Calculated properties

According to r²SCAN with HSE06 band edges, Zn on Li's site in Li3BO3 (P21/c) (site 4e at 0.22 0.02 0.89, in the growth that favours it most) has a formation energy with Fermi level at valence band top (charge +1) of -2.45 eV, a formation energy with Fermi level at valence band top (charge 0) of 3.14 eV, a formation energy with Fermi level at valence band top (charge -1) of 8.13 eV, a formation energy with Fermi level at valence band top (charge -2) of 15.06 eV and a formation energy with Fermi level at valence band top (charge -3) of 21.71 eV.

According to r²SCAN, a V_Mg⁰ center in magnesium aluminium oxide spinel (Fd3̄m, cubic) (Mg-rich) has a formation energy of 9.88 eV.